r²SCAN+rVV10 predicts that a surface F atom (bonded to Hf; 0.5 Å below the adsorbate-free surface's top heavy atom) beside intact adsorbed HCOOH on surface-fluorinated (-111)-oriented monoclinic HfO2 (fluorine areal density 18.3 nm⁻²) (coverage 0.76 per nm²) (remark: the surface is metastable, as it has a lower form; a bond of the surface opens) has a bond length F-Hf of 1.91 Å.